Calculations on ScHfFe2Al4 [Pm] with r2SCAN yield a 3p orbital population per Al atom (occupied states) of 2.4 and an Al 3p-band center vs. E_F (occupied states) of -3.00 eV.
Calculations on Mg3Au3Ga2 [C2/m] with r2SCAN yield a 5d orbital population per Au atom (occupied states) of 9.8, an Au 5d-band center vs. E_F (occupied states) of -5.18 eV, a 4s orbital population per Ga atom (occupied states) of 1.4, a Ga 4s-band center vs. E_F (occupied states) of -6.03 eV, a 4p orbital population per Ga atom (occupied states) of 2.4 and a Ga 4p-band center vs. E_F (occupied states) of -3.93 eV.
With r2SCAN, we obtain for BaRuZn2Ge [P4/mmm] a 5p orbital population per Ba atom (occupied states) of 6.0, a Ba 5p-band center vs. E_F (occupied states) of -14.15 eV, a 4d orbital population per Ru atom (occupied states) of 7.9, a Ru 4d-band center vs. E_F (occupied states) of -2.57 eV, a 3d orbital population per Zn atom (occupied states) of 10 and a Zn 3d-band center vs. E_F (occupied states) of -7.25 eV.
Calculations on K2Tl3InCl6 [C2/m] with r²SCAN+rVV10 yield a 3p orbital population per K atom (occupied states) of 6.0, an occupied K 3p band centre relative to the VBM of -12.83 eV, a 6s orbital population per Tl atom (occupied states) of 1.9, an occupied Tl 6s band centre relative to the VBM of -4.03 eV, a 6p orbital population per Tl atom (occupied states) of 0.8 and a 5s orbital population per In atom (occupied states) of 1.9.
With r²SCAN+rVV10, we obtain for thallium magnesium chloride [Pnma] a 6s orbital population per Tl atom (occupied states) of 1.9, an occupied Tl 6s band centre relative to the VBM of -3.08 eV, a 6p orbital population per Tl atom (occupied states) of 0.8, a 3p orbital population per Cl atom (occupied states) of 5.6 and an occupied Cl 3p band centre relative to the VBM of -2.36 eV.
With r2SCAN, we obtain for Fe3Ni7 [C2/m] a 3d orbital population per Fe atom (occupied states) of 6.6, a Fe 3d-band center vs. E_F (occupied states) of -3.64 eV, a 3d orbital population per Ni atom (occupied states) of 8.8 and a Ni 3d-band center vs. E_F (occupied states) of -2.47 eV.
With r2SCAN, we obtain for Pa7Te [Fm-3m] a 5p orbital population per Te atom (occupied states) of 3.5 and a Te 5p-band center vs. E_F (occupied states) of -4.84 eV.
Calculations on Tl2MgCl3F [Immm] with r²SCAN+rVV10 yield a 2p orbital population per F atom (occupied states) of 5.8 and an occupied F 2p band centre relative to the VBM of -3.72 eV.